Formula	Space group	Case	Method	Remark	ΔEf [eV]
VHf5C2N4	P3m1, No. 156	neutral N monovacancy (v_N) (site 3 of 4), supercell size: 48 atoms, reference: pure elements	DFT (PBEsol)	doubtful: the cells may differ in a second way, such as a distortion that only some of them made, so their differences needn't come from the stated change	3.29
Zn5MgS5Te	P3m1, No. 156	neutral native Zn interstitial (Zn_i), supercell size: 48 atoms, reference: pure elements	DFT (PBEsol)	-	1.78
RhNbP	Pnma, No. 62	neutral P monovacancy (V_P), supercell size: 24 atoms, reference: pure elements	optPBE-vdW	doubtful: it includes the strain energy of another functional's geometry	2.41
AlPt7	Fm-3m, No. 225	neutral Pt monovacancy (V_Pt) (next to 12 Pt), 32-atom simulation cell, Al-rich chemical potentials	PET-MAD-S 1.6 (machine-learned potential)	-	0.82
TaTi2C2N	P-3m1, No. 164	neutral C monovacancy (V_C), supercell size: 24 atoms, reference: pure elements	r2SCAN meta-GGA	-	1.22
MoBe12	I4/mmm, No. 139	neutral Be monovacancy (V_Be) (10-fold site), 52-atom simulation cell, Mo-rich chemical potentials	HSE06 hybrid DFT	doubtful: it includes the strain energy of another functional's geometry	1.60
Ni7HfAs2	I4/mmm, No. 139	neutral As monovacancy (V_As), supercell size: 50 atoms, reference: pure elements	r2SCAN meta-GGA	-	2.59
HfGe3Si2N8	R3m	neutral N vacancy (next to 2 Ge and 2 Si), 28-atom cell, from the pure elements	DFT-LDA	doubtful: it includes the strain energy of another functional's geometry	4.10
ZnIr3	P-6m2, No. 187	neutral Ir monovacancy (V_Ir) (next to 9 Ir and 3 Zn), 36-atom simulation cell, Ir-rich chemical potentials	PET-OMAD-S (machine-learned potential)	-	1.46
Cu3Ba4O6Se	Im-3m, No. 229	neutral interstitial Ar (Ar_i), supercell size: 28 atoms, reference: pure elements	MACE-MPA-0 (machine-learned potential)	-	1.49
CdCu2GeS2Te2	Fmm2, No. 42	neutral native S interstitial (S_i), supercell size: 32 atoms, reference: pure elements	DFT-LDA	doubtful: it includes the strain energy of another functional's geometry	0.60
Ni2PtSi3	R3m, No. 160	neutral Pt monovacancy (V_Pt), supercell size: 24 atoms, reference: pure elements	DFT (PBEsol)	-	1.84
ZrI4	C2/c, No. 15	neutral Zr monovacancy (V_Zr), 40-atom simulation cell, Zr-rich chemical potentials	DFT-LDA	doubtful: it includes the strain energy of another functional's geometry	5.69
NbLuSr2O6	P2_1/c, No. 14	neutral Sr monovacancy (V_Sr), supercell size: 40 atoms, reference: pure elements	WC	doubtful: it includes the strain energy of another functional's geometry	9.09
CrMn2GeS6	R3, No. 146	neutral Mn monovacancy (V_Mn) (site 1 of 2), supercell size: 30 atoms, reference: pure elements	r2SCAN meta-GGA	-	2.72
AlHf4Ge7	C2, No. 5	neutral Hf monovacancy (V_Hf) (next to 2 Al and 8 Ge), supercell size: 48 atoms, reference: pure elements	HSE06 hybrid DFT	doubtful: it includes the strain energy of another functional's geometry	2.86
monoclinic AuCsTeSe2	#15	neutral Au antisite on the Te site, 30-atom supercell, referenced to the pure elements	r²SCAN+rVV10+SOC	doubtful: it includes the strain energy of another functional's geometry	0.86
VInBaF6	P3m1, No. 156	neutral F monovacancy (v_F) (site 1 of 2), supercell size: 27 atoms, reference: pure elements	DFT (PBEsol)	-	4.89
AuPt2Sc3	P4/mmm, No. 123	neutral Sc-on-Pt antisite (Sc_Pt), supercell size: 24 atoms, reference: pure elements	r²SCAN+SOC	-	2.62
YbRu2P2	I4/mmm	neutral P vacancy, 25-atom cell, from the pure elements	SevenNet-l3i5 (machine-learned potential)	-	3.83
Sc8Se	P-62m, No. 189	neutral Sc monovacancy (V_Sc) (13-fold site), 27-atom simulation cell, Se-rich chemical potentials	DFT (PBEsol)	-	1.72
CeO	Fm-3m	neutral O vacancy, 32-atom cell, Ce-rich	OFR2	doubtful: it includes the strain energy of another functional's geometry	0.92
AlSc6N7	R-3, No. 148	neutral Sc monovacancy (V_Sc), supercell size: 28 atoms, reference: pure elements	HSE06 hybrid DFT	doubtful: it includes the strain energy of another functional's geometry	11.42
anatase-type SnO2	I4_1/amd, No. 141	neutral Sn monovacancy (V_Sn), 30-atom simulation cell, Sn-rich chemical potentials	r2SCAN meta-GGA	-	12.75